Simulation summary

Ga2MgAg2Y2 [C2/m] by DFT-LDA (remark: doubtful: it includes the strain energy of another functional's geometry) -> alloy formation enthalpy from the C2/m parent compounds Y2Ag2Ga3 and Y2Ag2Mg3 -21.13 meV/atom